Compound	Symmetry	Theory	Result	measured
Nb5Te2	I4/mmm	r²SCAN+D3(BJ)	DOS near EF (about ±0.2 eV) 0.796 states/eV per atom	-
B2 uranium arsenide	-	LDA	DOS near EF (about ±0.2 eV) 2.899 states/eV per atom; mean carrier speed at the Fermi energy 1.412 10⁵ m/s; spin polarization near the Fermi level 75.65 %; largest single-site spin moment (m_max) 1.938 μ_B	UAs (phase not stated): ordered moment = 1.93 μB (for U, 78 K, type I antiferromagnetic structure, neutron diffraction)